Calculated properties

stibnite (Sb2S3) (Pnma); r2SCAN meta-GGA; E_f -0.30 eV atom⁻¹ [experimental value: formation enthalpy -36 kcal/mol (298 K)]
P₂Ra₂S₆ (R-3m, #166); r2SCAN+rVV10; E_f -1.36 eV atom⁻¹
Ac2GeTe7 (Cmm2); r2SCAN+D4; E_f -0.96 eV atom⁻¹
MgPtIn (F-43m); r2SCAN meta-GGA; E_f -0.68 eV atom⁻¹
KNaSn (P63/mmc); DFT (PBEsol); E_f -0.07 eV atom⁻¹
sodium zinc titanium selenide (Na₂ZnTiSe₄) (I-4, #82); r2SCAN+rVV10; E_f -1.13 eV atom⁻¹
Sr3(SeO3)2Cl2 (C2); r2SCAN meta-GGA; E_f -2.26 eV atom⁻¹
barium bismuth phosphide (Ba₃BiP) (P-6m2, #187); r2SCANh; E_f -1.04 eV atom⁻¹
sodium chloride (Na₃Cl) (P4/mmm, #123); r2SCAN+rVV10; E_f -0.93 eV atom⁻¹
NaCl-type OSc; r2SCAN+rVV10; E_f -3.19 eV atom⁻¹
potassium gold sulfide (K₃AuS) (Pm-3m, #221); r2SCAN meta-GGA; E_f -0.72 eV atom⁻¹
strontium bismuth tantalum oxide (Sr₂BiTaO₆) (P2₁/c, #14); r2SCAN meta-GGA; E_f -2.77 eV atom⁻¹